Calculated properties

According to rev-vdW-DF2, In3GaTe2Se2 in #160 (+1.2% biaxial strain parallel to (0001)) has a strain energy of 1.758 meV per atom and a mean in-plane normal stress in the tension-positive convention of 0.756 GPa.
According to MACE-MPA-0 (machine-learned potential), CdSiP2 in I-42d (+0.75% biaxial strain in the (001) plane) has a strain energy of 0.729 meV per atom and a mean in-plane normal stress in the tension-positive convention of 0.703 GPa.
At the GGA-PBEsol level, Ta2Nb2VC5 in #160 (+1.5% biaxial strain parallel to (0001)) (remark: doubtful) shows a strain energy of 8.243 meV per atom.
According to r²SCAN, BaLa2O2 in #139 (+3% biaxial strain parallel to (110)) has a strain energy of 11.31 meV per atom and a mean in-plane normal stress in the tension-positive convention of 1.757 GPa.
According to r²SCAN, Sn2GeSeTe2 in #156 (-2% biaxial strain parallel to (0001)) has a strain energy of 5.598 meV per atom and a mean in-plane normal stress in the tension-positive convention of -1.478 GPa.
At the SOGGA11 level, beta-MoSi2 in P6222 (+1.5% uniaxial strain along [0001]) shows a strain energy of 2.696 meV per atom and a uniaxial stress σ (positive in tension) of 4.213 GPa.
At the GGA-PBEsol level, Ba6Sr5CaMg4 in #12 (+2% biaxial strain parallel to (010)) (remark: doubtful) shows a strain energy of 2.212 meV per atom.
According to SevenNet-l3i5 (machine-learned potential), Rh4Sb4SeS3 in #146 (+3% (0001) biaxial strain, out-of-plane dimension fixed) has a strain energy of 23.91 meV per atom and a mean in-plane normal stress in the tension-positive convention of 6.178 GPa.